Calculated properties

Formula  Symmetry  Theory  Result
trigonal PdRh₂Al₃  P3̄m1  r2SCAN  density 8.027 g/cm3; mean distance to the closest neighbouring atom 2.582 Å; lattice parameter a 4.247 Å; c lattice constant 5.208 Å; average bond length from Rh to its 8 closest atoms 2.598 Å; average bond length from Pd to its 8 closest atoms 2.610 Å
rhombohedral Ti₂AlC  R3̄m  r2SCAN+rVV10  density of electronic states g(E) within roughly 0.2 eV on either side of the Fermi level 0.326 states/eV per atom; average vF 4.354 10⁵ m/s
rhombohedral ZnCN₂  R3̄m  PBEsol  VRH shear modulus G 32.69 GPa; isotropic Young's modulus in the Voigt–Reuss–Hill (VRH) scheme 90.11 GPa; second-order elastic constant C11 157.3 GPa; second-order elastic constant C12 69.96 GPa; second-order elastic constant C13 86.40 GPa
tetragonal YLaRu₂Sn₂  P4mm  optB88-vdW  density of electronic states g(E) within roughly 0.2 eV on either side of the Fermi level 0.742 states/eV per atom